Simulation summary

| compound | space group | case | method | remark | result |
|---|---|---|---|---|---|
| Si(001)-(2×1):H surface, apart from the reacting sites | - | reaction Ga(CH3)3(g) → Ga(CH3)2* + CH3* (dissociative adsorption) at the two atoms of one dimer (bare Si and bare Si), surface supercell of 2.36 nm² | rev-vdW-DF2//r2SCAN+rVV10 | not checked against measurements | reaction energy (from the separated reactants to the product) -2.73 eV |
| decomposition of surface-bound CH$_{3}$CH$_{2}$CH$_{2}$CH$_{3}$ to surface-bound CH$_{3}$CH$_{2}$CH$_{2}$CH$_{2}$ and hydrogen adatom on Ru(10-11) | - | - | rev-vdW-DF2 | - | C-H distance in the transition state (breaking bond) 1.55 Å; magnitude of the transition state's imaginary frequency (rigid slab) 875 cm-1; net Bader charge on the adsorbate in the transition state -0.12 e; zero-point correction to the forward barrier -0.14 eV |
| alpha-quartz SiO2 | P3221 | Cu on Si's site, net spin 4 μB at charge +1 and 3 μB at charge 0 | DD-r2SCAN | the same atoms are lower as another defect; such values missed their lab check | relaxation energy (charge +1, from the geometry of charge 0) 1.58 eV; Huang Rhys factor (charge +1, from the geometry of charge 0) 52; effective phonon energy (charge +1, along the +1/0 configuration coordinate) 25 meV; relaxation energy (charge 0, from the geometry of charge +1) 1.15 eV; Huang Rhys factor (charge 0, from the geometry of charge +1) 30; effective phonon energy (charge 0, along the +1/0 configuration coordinate) 30 meV |
| TaMoN | P4/nmm | - | TASK | not checked against measurements; the lattice has imaginary phonons at 295 K in one or more functionals | Fermi surface area summed over both spins 23.2 Å⁻²; mean Fermi velocity 8.56 ×10⁵ m/s; density of states at the Fermi level 0.222 states/(eV atom) |
| the gas-phase dissociative ionization e⁻ + SiH(NSi2H6) → SiH⁺ + NSi2H6 + 2 e⁻ | - | - | B2GP-PLYP-D3(BJ)//ωB97X-D3(BJ) | not checked against measurements | thermochemical threshold energy at 0 K 12.56 eV |
| monoclinic HfO2 | P21/c | Cu on Hf's site, net spin 1 μB at charge 0 and 2 μB at charge -1, in a metastable form at charge 0 | r²SCAN | the same atoms are lower as another defect; may be a broken-symmetry spin state; the spin is unsure; such energies were too low in their lab check | vertical emission energy if radiative (electron capture at charge 0) 3.69 eV |
| amorphous InGaZnO$_{4}$ generated with a cooling rate of 270 K/ps | - | In atom (with a share of the trapped electrons; neighbours O at 2.19 and 2.21 Å; nearest metal Zn at 3.09 Å; 3.0 Å from the defect) at interstitial H (charge -1; as a hydroxyl; nearest metals Ga at 2.6 Å, Zn at 2.6 Å, Ga at 2.7 Å, Zn at 2.7 Å and In at 3.0 Å) | HSE06 ΔSCF on r2SCAN geometries | not checked against measurements; a learned potential made the glass; it may ionize in a larger cell; metals trap two of the electrons, and in HSE06 such forms are almost never as stable as charge +1; includes a lasting rearrangement of the glass; without the cell's charged background, about 0.2 eV higher per unit of positive charge | core-level In 3d binding-energy shift (relative to its element's mean in the defect-free film) -0.92 eV |
| the reaction SiBr2N(CH3)2* → SiBrN(CH3)2* + Br* on Si-terminated C54-TiSi2(111) | - | - | RPBE//rev-vdW-DF2 | - | activation barrier from the adsorbed reactant 0.50 eV |
| atomic Cl adsorbed on Si-terminated tetragonal MoSi2(112) precovered with 4.0 N(CH3)2 per nm² | - | A = 1.24 nm² | rev-vdW-DF2 | this method missed its lab check on clean surfaces | adsorption energy (negative if bound) -3.60 eV; change in adsorption energy from the clean surface (positive if weaker) 0.17 eV |
| the gas-phase protolysis RhCl(CO)2 + CH3CH(CH3)OH → Rh(CH3CH(CH3)O)(CO)2 + HCl | - | - | ωB97X-D3(BJ) | - | Rh-O distance (new bond in the first product) 1.98 Å; Rh-O Mayer bond order (new bond in the first product) 0.57; Hirshfeld charge on the Rh in the first product 0.20 e; H-Cl distance (new bond in the second product) 1.28 Å; H-Cl Mayer bond order (new bond in the second product) 0.99 |
| reaction Mo(N(CH3)2)4* + H* → Mo(N(CH3)2)3* + HN(CH3)2* on Mo(110) precovered with 11.4 H per nm² | - | A = 1.75 nm² | optB88-vdW//rev-vdW-DF2 | the same calculation in rev-vdW-DF2 missed its lab check on clean surfaces' barriers; the clean surface's cell may differ in width | energy of the transition state less that on the clean surface, both relative to the gas 1.03 eV |
| amorphous indium-zinc oxide (1:1 In:Zn) | - | Zn atom (bonded to 4 O; 2.47 Å from the defect) at an O vacancy (charge +2; the missing O was bonded to 1 In and 3 Zn; nearest metals Zn at 2.3 Å, Zn at 2.3 Å, Zn at 2.5 Å, In at 2.5 Å and Zn at 3.0 Å) | LAK on r2SCAN geometries | such values missed their lab check; a learned potential made the glass | quadrupole coupling C_Q of ⁶⁷Zn 45.6 MHz |